DFT results

r2SCAN+rVV10 gives AgCl6MnSc in P312 (remark: doubtful) an effective mass of electrons of 1.68 m0. r²SCAN gives CuRbS in I4/mmm a static relative permittivity of 5.8. HSE06 predicts that CsCl-type potassium hydride in Pm-3m has a calculated electronic band gap of 3.18 eV. PBEsol+D3(BJ) predicts that CaCu2GeS4 in I222 has a calculated minimum vertical band gap of 1.245 eV. r²SCAN predicts that Ba2FN in R-3m (at 4 GPa) (remark: without LO-TO splitting) has a maximum zone-center phonon frequency (no LO-TO splitting) of 410 cm^-1. HSE06 gives MgO2Sr in P4/nmm a calculated electronic band gap of 4.79 eV. HSEsol gives Cd3HgSe3Te3Zn2 in Cm a calculated electronic band gap of 1.05 eV. LDA predicts that rhombohedral graphite (carbon) (+1% uniaxial strain along [11-20]) has a ΔE vs. the undeformed cell of 2.574 meV per atom and a stress along the uniaxial loading direction (positive for tension) of 10.38 GPa. LDA predicts that Al3VZr2 in R-3m (+1.2% uniaxial strain along [0001]) has a net magnetic moment μ of 0.00 Bohr magnetons per atom. r²SCAN predicts that Cr3FeMo2 in R-3m (+3% uniaxial strain along [11-20]) has an a-axis lattice constant of 4.688 Å, a lattice parameter c of 11.79 Å, a volumetric mass density of 8.787 g cm⁻³, a mean nearest-neighbour (NN) spacing of 2.483 Å, a shortest Mo–X distance (X in the first shell) of 2.736 Å and a first-shell Mo bond distance (max.) of 2.946 Å. PBEsol gives HgS2Sn in P-3m1 a VRH shear modulus G of 14.05 GPa, an aggregate Young's modulus Y (VRH) of 35.27 GPa, a stiffness matrix element C11 of 84.93 GPa, a stiffness matrix element C12 of 23.65 GPa, a stiffness matrix element C13 of 7.88 GPa and a stiffness matrix element C33 of 20.95 GPa. TM predicts that AuLiMgTi in F-43m has an effective mass of electrons of 0.85 m0. HSE06 gives Na2Mg2SbAs in P4/nmm (2 + 2 superlattice) a stiffness matrix element C44 of 15.35 GPa, a Poisson's ratio from the Hill-averaged bulk and shear moduli of 0.254, a longitudinal wave speed cL in a polycrystal of 4.251 km s⁻¹, a polycrystalline transverse sound velocity of 2.441 km s⁻¹ and a Debye temperature from elastic constants of 275.8 K. LDA predicts that zinc-blende cadmium telluride has an effective mass of electrons of 0.05 m0. In experiments on CdTe (F-43m), the electron mass is 0.1 m_e (298 K). r²SCAN gives CdMg2Se2Te in Cc a static relative permittivity of 7.9. PBEsol gives ordered BeZnS0.5Te1.5 in Pmm2 (remark: without LO-TO splitting) a maximum zone-center phonon frequency (no LO-TO splitting) of 516 cm^-1. PBEsol gives Al3Ge in Pm-3m a density of states N(E) averaged over approximately EF ± 0.2 eV of 0.437 states/eV per atom, a direction-averaged Drude plasma frequency of 12.12 eV and a product of resistivity and electron mean free path, averaged over directions of 5.076 10⁻¹⁶ Ω m². PBEsol on HSE06 bands with spin–orbit coupling predicts that AlAsBN in R3m (-3% biaxial strain in the (11-20) plane) has a directionally averaged electron mobility at 300 K of 451.9 cm2/V·s, an average electron mobility in the strained plane at 300 K of 414.5 cm2/V·s and an electron drift mobility at 300 K, perpendicular to the strain plane of 526.6 cm2/V·s. HSEsol gives Ca2AuO2I in R-3m a calculated electronic band gap of 2.97 eV. rVV10 predicts that tetradymite (Bi2STe2) in R-3m (-3% uniaxial strain along [11-20], other dimensions held) has a ΔE vs. the undeformed cell of 7.388 meV per atom and a stress along the uniaxial loading direction (positive for tension) of -2.481 GPa. rSCAN gives CaPt2ScTa in I-4m2 a heat of formation of -0.80 eV per atom. PBEsol predicts that TaRhRuCu in F-43m has a mean atomic volume of 14.0 Å^3/atom. LDA gives Sc2InAlN4 in C2/m (remark: doubtful: it includes the strain energy of another functional's geometry) a heat of formation of -1.69 eV per atom. LDA predicts that Ca2F6Sr in P-31m has a stiffness matrix element C33 of 51.46 GPa, a stiffness matrix element C44 of 36.85 GPa, a Poisson's ratio from the Hill-averaged bulk and shear moduli of 0.326, a longitudinal wave speed cL in a polycrystal of 5.279 km s⁻¹, a polycrystalline transverse sound velocity of 2.682 km s⁻¹ and a Debye temperature from elastic constants of 357.3 K.